First-principles data

Task: estimate the r²SCAN result for Si at an Ta site in a-Ni₅₀Ta₅₀ (mean over sites) (remark: this method missed its lab check; a learned potential made the glass; some hops differ from the host atom's; only 2 sites gave a value; sites were chosen for an easy hop of the host's atom).
Answer: activation energy offset from tantalum self-diffusion by vacancy hopping (migration energy difference minus vacancy binding energy) 0.57 eV